| formula | system | method | remark | result |
|---|---|---|---|---|
| Gd,Ta-codoped polar orthorhombic HfO2 (Pca2₁) with 6.25% Gd and 6.25% Ta on the cation sites | cell relaxed to zero stress, single Hf28Gd2Ta2O64 SQS, all units switched together through Pbcm, oxygen penetrating the cation planes | DFT-PBEsol | not checked against measurements | energy barrier for polarization reversal 158.8 meV per formula unit; energy offset of the reversed-polarization state from the starting state, without dopant migration 0.3 meV per formula unit; half of the polarisation reversal 2P_s along the c-axis 67.6 μC/cm² |
| wurtzite AlN doped with 50% Er on the cation sites | zero external stress, single Al24Er24N48 SQS cell, lowest-lying free (unconstrained) switching path found, 48-f.u. cell | DFT-PBEsol | not checked against measurements | energy barrier for polarization reversal 38.3 meV per formula unit |